Computed values

Compound; Symmetry; Case; Theory; Result
Ga2SiTe; I-42d; (110) surface; HSE06, as a correction to r²SCAN+rVV10; "ionisation energy by HSE06 5.08 eV; electron affinity by HSE06 3.66 eV"
KSrP; Pnma; -; HSE06; theoretical band gap 2.18 eV